r2SCAN + T-matrix and Boltzmann transport predicts that S on N's site in wurtzite GaN [P63mc] (charge +1, no free-carrier scattering, 1e20 defects/cm³) (remark: this method missed its lab check on dopants that give free carriers; the defect's scattering is probably a little low) has a mean phonon-defect scattering rate (1 THz) of 0.019 ns⁻¹, a mean phonon-defect scattering rate (1.5 THz) of 0.12 ns⁻¹, a mean phonon-defect scattering rate (2 THz) of 0.49 ns⁻¹, a mean phonon-defect scattering rate (3 THz) of 6.6 ns⁻¹, a mean phonon-defect scattering rate (4 THz) of 76 ns⁻¹ and a mean phonon-defect scattering rate (6 THz) of 39 ns⁻¹.
r2SCAN+rVV10//rev-vdW-DF2 gives the loss of SiI from cyclo[C(CH$_3$)(SiI)CHCHCHCH](a) to give MeCp(a) + SiI(a) on PtSi (Si-terminated (011) surface, cell edges b < a < c) (remark: the same calculation in rev-vdW-DF2 missed its lab check; the saddle is mainly another motion than the bond's breaking; further bonds break past the saddle) an activation barrier from the adsorbed reactant of 0.99 eV.
transition-state theory on r2SCAN+rVV10 gives the reaction [C5H7O2]* + MoCl5 → Cl* + [C5H7O2]MoCl4* at a full inhibitor layer of acetylacetone (enol) (bound by Hacac + OH* → C5H7O2* + H2O; 3.0 per nm²), less one molecule per cell, on hydroxylated ZrO$_2$($\bar{1}$11) in the monoclinic phase, with 4.5 bridging OH/nm² (1.33 nm² periodic slab, gas held at 10 Pa) (remark: not checked against measurements; no saddle was found; other bonds change too; the product can fall back, so it assumes a further step that takes 1 s; the products lie above the transition state; the reference layer relaxed to a lower form; with estimated vibrations) a log10 of the net rate per site in s⁻¹, ignoring competing reactions (250 °C) of -14.1, a log10 of the net rate per site in s⁻¹, ignoring competing reactions (400 °C) of -14.1 and a log10 of the net rate per site in s⁻¹, ignoring competing reactions (550 °C) of -14.0.
r2SCAN+rVV10 on rev-vdW-DF2 geometries predicts that an ordered monolayer of the carboxylic acid C9H18O2 (R-COOH → RCOO* + ½ H2, R = octyl) on (111) face of bare silver (molecules packed at 4.63 per nm², 1 to a cell) (remark: not checked against measurements) has a reaction energy per molecule (from the uncoated surface and the gas, negative if favourable) of -1.05 eV and a work function of the uncoated surface of 4.53 eV.